{"formula": "Mg2CuAlSe4", "sg": "No. 121", "case": "+3% biaxial strain in the (100) plane", "xc": "hybrid DFT (HSE06)", "c [Å]": 11.83, "crystal density [g/cm3]": 3.841, "nearest-neighbor distance averaged over all atoms [Å]": 2.469, "d_min(Se–first shell) [Å]": 2.416, "longest center-to-vertex distance in the Se coordination polyhedron [Å]": 2.585, "lattice strain perpendicular to the (100) planes [%]": -3.985}